W5Ir4Ni (No. 123), (101) surface plane, t_film = 10.8 Å by DFT (r2SCAN) => work function 4.48 eV
YWC2 (Pnma), (110) surface, 4.3 Å film by hybrid DFT (HSE06) => work function 3.64 eV
TaOI2, neutral I vacancy (V_{I}) (site 1 of 2) in a sheet, calculated in a cell of 32 atoms by DFT (r2SCAN) (remark: doubtful) => work function 3.79 eV
Ca6IrAg5 (No. 65), (010) surface plane, t_film = 7.6 Å by hybrid DFT (HSE06) (remark: doubtful) => work function 3.09 eV
Co5Ni2 (C2/m), (001) surface, 16.2 Å film by DFT-PBEsol => work function 4.35 eV
V2Pt (No. 69), (001) surface plane, t_film = 17.6 Å by DFT (r2SCAN) => work function 4.83 eV
V3PtN (No. 12), (110) surface plane, t_film = 10.6 Å by BEEF-vdW => work function 4.02 eV
Sr2Ca4La (No. 156), (11-20) surface plane, t_film = 5.8 Å by WC => work function 1.34 eV
PdCu2 (No. 139), (001) surface plane, t_film = 17.8 Å by DFT-PBEsol => work function 4.55 eV
Hf2Zr2TiN5 (I4mm), (110) surface, 4.5 Å film by DFT-PBEsol => work function 2.78 eV
NiAu2 (No. 12), (001) surface plane, t_film = 6.7 Å by HISS (remark: doubtful) => work function 4.74 eV
InSbTe2 (No. 11), atomically thin sheet, 2-layer-thick film by BEEF-vdW => work function 4.20 eV
WSSe, Sb incorporated on the W sublattice (Sb_{W}) (next to 4 S and 2 Se) in a sheet, 12.5% Sb doping by hybrid DFT (HSE06) => work function 5.28 eV
Sc4Pd2Ag, film, in (0001) orientation,, ~15 Å thick, indexed on the ordered crystal's axes by DFT (r2SCAN) => work function 2.72 eV
Zr3RhPd2Al3 (P-62m), (10-10) surface, 18.5 Å film by r2SCAN+rVV10 => work function 3.80 eV
MgZrZn2 (No. 225), (110) surface plane, t_film = 11.5 Å by hybrid DFT (HSE06) => work function 4.33 eV